MoSi2N4 in R3m; hybrid DFT (HSE06); calculated band gap 2.26 eV; vs observed: MoSi2N4 (P-6m2): band gap = 1.94 eV (film, 2D layer grown by CVD)
MgHfCu4 in F-43m; DFT (r2SCAN); calculated band gap 0.00 eV
ZnGe2MoO8 in P2; DFT (r2SCAN); calculated band gap 2.48 eV
B5C36N5 in Cm; DFT (r2SCAN); calculated band gap 0.00 eV
tellurium dioxide in P2_1/c; hybrid DFT (HSE06); calculated band gap 3.96 eV; vs observed: TeO2 (α, P41212): optical gap = 3.75 eV
GaVO3 in P-1; r2SCAN+U; calculated band gap 1.52 eV
Co4Sn5 in Pnma; DFT (r2SCAN); calculated band gap 0.00 eV
CuAl2SiTe6 in P1; r2SCAN+rVV10; calculated band gap 0.51 eV
CdCr2SeS3 in Imm2; hybrid DFT (HSE06); calculated band gap 1.73 eV
K8Pb2O7(O2) in P1; hybrid DFT (HSE06); calculated band gap 2.64 eV
Mg4Ru2O9 in P-3c1; hybrid DFT (HSE06); calculated band gap 2.77 eV
Na15Zr8ClO24 in Cm; hybrid DFT (HSE06); calculated band gap 4.79 eV
In3O4 in P2_1/c; DFT (r2SCAN); calculated band gap 0.00 eV
SrSn2O5 in P212121; DFT (r2SCAN); calculated band gap 2.63 eV
ZnCo3Fe7GeO16 in P1; r2SCAN+U; calculated band gap 0.72 eV
Nb4Mn2Ge in Cmmm; DFT (r2SCAN); calculated band gap 0.00 eV